Simulation summary

## AuAgCa (space group C2/m)
r2SCAN results
imaginary part of the interband dielectric function at 3 eV: 4.6
imaginary part of the interband dielectric function at 5 eV: 4.8

## Al3ZnAg2 (space group P4/mmm)
r2SCAN results
imaginary part of the interband dielectric function at 0.5 eV: 143
imaginary part of the interband dielectric function at 0.75 eV: 73
imaginary part of the interband dielectric function at 1 eV: 68
imaginary part of the interband dielectric function at 1.25 eV: 34
imaginary part of the interband dielectric function at 1.5 eV: 18
imaginary part of the interband dielectric function at 2 eV: 17

## ordered Pd3Sn0.75Ge0.25 (space group P4/mmm)
r2SCAN results
imaginary part of the interband dielectric function at 0.5 eV: 41
imaginary part of the interband dielectric function at 0.75 eV: 45
imaginary part of the interband dielectric function at 1 eV: 41
imaginary part of the interband dielectric function at 1.25 eV: 58
imaginary part of the interband dielectric function at 1.5 eV: 54
imaginary part of the interband dielectric function at 2 eV: 37

## Au2LaGe2 (space group P4/nmm)
r2SCAN results
imaginary part of the interband dielectric function at 0.5 eV: 68
imaginary part of the interband dielectric function at 0.75 eV: 43
imaginary part of the interband dielectric function at 1 eV: 32
imaginary part of the interband dielectric function at 1.25 eV: 20
imaginary part of the interband dielectric function at 1.5 eV: 16
imaginary part of the interband dielectric function at 2 eV: 22

## PtRh2Y4 (space group R-3m)
r2SCAN results
imaginary part of the interband dielectric function at 3 eV: 8.7
imaginary part of the interband dielectric function at 5 eV: 10

## AlCu3Sc2 (space group P63/mmc)
r2SCAN results
imaginary part of the interband dielectric function at 3 eV: 7.2
imaginary part of the interband dielectric function at 5 eV: 7.4

## Al4Pd3ScLa2 (space group P-4m2)
r2SCAN results
imaginary part of the interband dielectric function at 0.5 eV: 71
imaginary part of the interband dielectric function at 0.75 eV: 55
imaginary part of the interband dielectric function at 1 eV: 42
imaginary part of the interband dielectric function at 1.25 eV: 24
imaginary part of the interband dielectric function at 1.5 eV: 27
imaginary part of the interband dielectric function at 2 eV: 13

## BaIr2GeP (space group I4mm)
r2SCAN results
imaginary part of the interband dielectric function at 0.5 eV: 8.7
imaginary part of the interband dielectric function at 0.75 eV: 5.3
imaginary part of the interband dielectric function at 1 eV: 5.7
imaginary part of the interband dielectric function at 1.25 eV: 13
imaginary part of the interband dielectric function at 1.5 eV: 14
imaginary part of the interband dielectric function at 2 eV: 18

## GaPtSrBa (space group R3m)
r2SCAN+rVV10 results
imaginary part of the interband dielectric function at 3 eV: 3.0
imaginary part of the interband dielectric function at 5 eV: 3.2

## La3Mg3Pd2Pt (space group P-62m)
r2SCAN results
imaginary part of the interband dielectric function at 0.5 eV: 85
imaginary part of the interband dielectric function at 0.75 eV: 50
imaginary part of the interband dielectric function at 1 eV: 37
imaginary part of the interband dielectric function at 1.25 eV: 23
imaginary part of the interband dielectric function at 1.5 eV: 24
imaginary part of the interband dielectric function at 2 eV: 13

## RuZr4Sc (space group C2/m)
r2SCAN results
imaginary part of the interband dielectric function at 0.5 eV: 70
imaginary part of the interband dielectric function at 0.75 eV: 50
imaginary part of the interband dielectric function at 1 eV: 38
imaginary part of the interband dielectric function at 1.25 eV: 33
imaginary part of the interband dielectric function at 1.5 eV: 31
imaginary part of the interband dielectric function at 2 eV: 26

## V6NiPd (space group Pm-3)
r2SCAN results
imaginary part of the interband dielectric function at 0.5 eV: 123
imaginary part of the interband dielectric function at 0.75 eV: 79
imaginary part of the interband dielectric function at 1 eV: 63
imaginary part of the interband dielectric function at 1.25 eV: 59
imaginary part of the interband dielectric function at 1.5 eV: 51
imaginary part of the interband dielectric function at 2 eV: 37

## ScCu4Ga (space group F-43m)
r2SCAN results
imaginary part of the interband dielectric function at 3 eV: 14
imaginary part of the interband dielectric function at 5 eV: 7.8

## antiperovskite Sc3InC (space group Pm-3m)
r2SCAN results
imaginary part of the interband dielectric function at 0.5 eV: 23
imaginary part of the interband dielectric function at 0.75 eV: 18
imaginary part of the interband dielectric function at 1 eV: 16
imaginary part of the interband dielectric function at 1.25 eV: 14
imaginary part of the interband dielectric function at 1.5 eV: 15
imaginary part of the interband dielectric function at 2 eV: 13

## GaY6Te5 (space group C2/m)
r2SCAN+rVV10 results
imaginary part of the interband dielectric function at 0.5 eV: 14
imaginary part of the interband dielectric function at 0.75 eV: 7.5
imaginary part of the interband dielectric function at 1 eV: 4.0
imaginary part of the interband dielectric function at 1.25 eV: 4.5
imaginary part of the interband dielectric function at 1.5 eV: 8.1
imaginary part of the interband dielectric function at 2 eV: 7.0

## PrPt (space group Cmcm)
r2SCAN results
imaginary part of the interband dielectric function at 3 eV: 14
imaginary part of the interband dielectric function at 5 eV: 7.9